First-principles data

When In2TaNbO8 (space group I-4m2) is calculated with DFT-LDA, the heat of formation is -2.4 eV atom⁻¹.
When KScSn2O6 (space group Pmm2) (biaxially strained by +1.5% in the (010) plane, cell otherwise fixed) is calculated with GGA-PBE, the average nearest-neighbor distance is 2.110 Å, the smallest first-neighbour distance of tin is 1.995 Å and the d_max from Sn to its first coordination shell is 2.144 Å.
We ran GGA-PBEsol on FeNiB2 (space group P2/c) and found that its atomic volume is 8 Å^3/atom.
When YAlN2 (space group P3m1) is calculated with PET-OMat-S (machine-learned potential), the C44 is 39.33 GPa, the isotropic Poisson ratio (VRH) is 0.357, the longitudinal wave speed cL in a polycrystal is 6.666 km s⁻¹, the transverse sound velocity vt of the polycrystalline aggregate is 3.147 km s⁻¹ and the θD^el is 432.4 K.